Calculated properties

formula  theory  minimum bond length from adsorbed-species titanium to surface silicon [Å]  shortest bond from adsorbate Ti to surface Ti [Å]  minimum bond length from adsorbed-species carbon to surface titanium [Å]  minimum bond length from adsorbed-species hydrogen to surface titanium [Å]  minimum bond length from adsorbed-species carbon to surface silicon [Å]  max. Ti-C bond length (adsorbate) [Å]
Ti(CH3)2Cp adsorbed on Si/Ti-terminated C54-TiSi2(131) (axes a < b < c)  rev-vdW-DF2  2.59  2.96  2.24  2.04  1.97  2.57